Calculated properties

## CuPbF₆ in P3̄, trigonal
DFT-PBEsol results
remark: doubtful
heat of formation: -1.7 eV/atom